- hexagonal intermetallic Sr2LaAg6 (space group P6/mmm): DFT-PBEsol electronic density of states near the Fermi level (within about 0.2 eV) 0.522 states/eV per atom, shear modulus (VRH average) 18.39 GPa, Hill Young's modulus E_H 49.21 GPa, stiffness matrix element C11 97.06 GPa, stiffness matrix element C12 64.72 GPa, stiffness matrix element C13 33.15 GPa
- tetragonal palladium copper arsenide Pd5CuAs (space group P4/mmm), Cu_Pd^{0} (12-fold site), 28-atom cell: DFT-r2SCAN avg. 1NN radial relaxation around the defect (+ outward, − inward) -0.030 Å, largest displacement magnitude among host-lattice atoms 0.061 Å
- tetragonal barium niobium nickel arsenide BaNbNiAs2 (space group I-4m2), V_As^{0}, 25-atom cell: DFT-PBEsol electronic density of states near the Fermi level (within about 0.4 eV) 0.740 states/eV per atom
- rhombohedral calcium cobalt oxide Ca3Co2O6 (space group R-3c), Ir_Co (site 1 of 2), 1 in 8: r2SCAN+rVV10 M_tot per cell 12 Bohr magnetons, highest spin magnetic moment among all atomic sites 2.876 Bohr magnetons
- hexagonal intermetallic ThCd2 (space group P6/mmm), (11-20) facet, 10.0 Å film: DFT-HSE06 calculated band gap 0.00 eV
- monoclinic Cs3La3Te5S (space group Cm): PET-OMAD-S (machine-learned potential) shear modulus (VRH average) 11.27 GPa, Hill Young's modulus E_H 29.12 GPa, frequency of the highest optical mode at Γ in the computed cell 195.6 cm⁻¹, ΔH_mix relative to CsLaS2 (R-3m) and CsLaTe2 (R-3m) -11.25 meV per atom, VRH Poisson's ratio 0.292, polycrystalline longitudinal elastic wave velocity v_l 2.740 km s⁻¹
- orthorhombic rubidium potassium gold phosphide RbKAuP (space group Amm2), K_i^{0}, 32-atom cell: DFT-r2SCAN largest displacement magnitude among host-lattice atoms 1.444 Å
- MgSc3In2 (space group P4/mmm), (110) surface, 5.0 Å film: r2SCAN+rVV10 calculated band gap 0.00 eV
- orthorhombic intermetallic Ti2TaRuAl4 (space group Pmm2), V_Al^{0} (site 2 of 4), 32-atom cell: DFT-HSE06 electronic density of states near the Fermi level (within about 0.4 eV) 0.560 states/eV per atom
- trigonal intermetallic Fe4Ir7Ni (space group P-3m1): PET-OMat-S (machine-learned potential) E_f -0.02 eV per atom
- tetragonal strontium copper scandium nitride SrCuScN (space group P4/nmm): r2SCAN+D3(BJ)-ATM+SOC electronic density of states near the Fermi level (within about 0.4 eV) 0.346 states/eV per atom
- La2PdCuO6, (11-20) film, about 8 Å thick: DFT-HSE06 (remark: doubtful) E_vac − E_CBM 5.55 eV